When ordered CdTe0.5Se0.5 (P-4m2, tetragonal) is calculated with G0W0 from r²SCAN, the onset of fast impact ionization (II) by conduction electrons in one-shot GW is 6.99 eV, the calculated G0W0 quasiparticle gap used in the ionisation rate calculation is 1.59 eV, the G0W0 onset energy for rapid impact ionization by hot holes is 7.6 eV and the electron lifetime τ(E_c + 15 eV) from G_0W_0 is 0.61 fs.